## orthorhombic perovskite CaO3V(121) surface
DFT (r2SCAN) results
E_vac − EF: 4.2 eV

## AlLiO4Ti (#19)
r²SCANh results
computed minimum direct band gap: 4.89 eV
density: 3.61 g/cm3
energy relative to the most stable decomposition products: 34 meV per atom

## Rb2ZrAs2 (Ibam)
an optimally tuned hybrid (PBE-based) results
tuned amount of Fock exchange in the short range: 26.9 %
spread of the WF selected for tuning: 3.64 Å²

## NbO6Ta2Y (#63), temperature: 300
DFT (r2SCAN) results
phonon thermal conductivity κph in the direction where it is highest, from the Boltzmann equation with r2SCAN at 300 K: 28.14 W/m·K
κL (avg., isotopically pure, 300 K, r2SCAN-BTE): 21.84 W/m·K
relative weight of four-phonon processes in the scattering of heat-conducting phonons at 300 K (r2SCAN Boltzmann transport): 3.1 %
mean free path above which phonons carry half of the heat at 300 K (Boltzmann transport, r²SCAN): 78.6 nm
lattice thermal conductivity along the a axis at 300 K from the Boltzmann transport equation with r2SCAN: 27.93 W/m·K
κ_lat,b (300 K, BTE, r2SCAN): 28.14 W/m·K

## lithium zinc germanate (#31)
DFT (PBEsol) results
bulk modulus: 91 GPa

## BaSiO3 (C2/c)
DFT (r2SCAN) results
density: 4.14 g/cm3
energy relative to the most stable decomposition products: -20 meV per atom
E_coh: 6.29 eV atom⁻¹
measured: BaSiO3 (orthorhombic, P212121): density 4.399 g/cm³ (298 K)

## HfN2Zr (#123)
DFT (r2SCAN) results
E_form: -1.9 eV atom⁻¹

## O9SrV4 (#85), temperature: 300
Boltzmann equation in PET-OMat, on a structure that the potential relaxed and DFT didn't results
average fractional linewidth Γ/ω at T = 300 K from the phonon BTE with an ML potential: 1.45 %
MLIP-BTE fraction of phonon thermal conductivity arising from intermode tunneling at 300 K: 6.85 %
fraction of the scattering of heat-carrying phonons arising from four-phonon (4ph) processes at 300 K in a Boltzmann transport calculation with a machine learning interatomic potential (MLIP): 7.7 %
thermal-conductivity-weighted median phonon mean free path at 300 K from the BTE with a machine-learning interatomic potential: 28.9 nm

## CoInZr (#189)
DFT (r2SCAN) results
V/N: 18 Å3/atom

## AlBi2Ga2InSb2 (#160), gap: HSE06, wavelength: 365, period: 100, width: 27, height: 150
r²SCAN, with independent particles results
real part of the film's complex refractive index at 365 nm: 4.03
film extinction coefficient at 365 nm: 2.46

## TiO2 (I41/amd), temperature: 300
Boltzmann equation in PET-MAD, on a structure that the potential relaxed and DFT didn't results
MLIP-BTE fraction of phonon thermal conductivity arising from intermode tunneling at 300 K: 8.26 %
fraction of the scattering of heat-carrying phonons arising from four-phonon (4ph) processes at 300 K in a Boltzmann transport calculation with a machine learning interatomic potential (MLIP): 14.7 %
thermal-conductivity-weighted median phonon mean free path at 300 K from the BTE with a machine-learning interatomic potential: 9.5 nm
BTE-calculated a-axis lattice thermal conductivity κL at T = 300 K using a machine learning potential (MLP): 10.46 W/m·K
κL along b at 300 K (BTE, MLIP): 10.46 W/m·K
lattice thermal conductivity along [001] at 300 K obtained by solving the BTE with MLIP force constants: 5.86 W/m·K
measured: TiO2 (rutile, P42/mnm): thermal conductivity 0.094 W/(cm K), or 9.4 W/(m K) (single crystal, along c, 350 K); TiO2 (tetragonal): thermal conductivity 8.4 W/(m K) (single crystal, in the basal plane, 298 K)

## Cu3Al4Si4 (Ibam)
DFT (r2SCAN) results
spin polarization of the current (negative for minority spin): 0.00 %
lowest intraband plasma frequency over all polarization directions: 2.88 eV
highest Drude plasma frequency along any direction: 5.88 eV
product of bulk resistivity and electron mean free path: 18.2 10⁻¹⁶ Ω m²
ρ × λ (best axis): 11.5 10⁻¹⁶ Ω m²
highest ρλ among the transport axes: 36.1 10⁻¹⁶ Ω m²

## CuN3Si2 (#36)
hybrid DFT (HSE06) results
computed band gap: 3.5 eV

## KWO3 (Pm-3m)
DFT (r2SCAN) results
optical transmission window width above the lowest-energy plasmon: 1.66 eV
width of the photon-energy interval showing hyperbolic behaviour: 0.00 eV
chroma √(a*² + b*²): 113
L*: 88
redness (a*): -6
CIE 1976 colour parameter b*: 113

## CuO5Ti2 (#15)
r²SCAN+U results
bulk modulus: 174 GPa

## Nd2O6S(110) surface (#15)
r²SCAN+rVV10 results
surface energy σ: 1.1 J/m2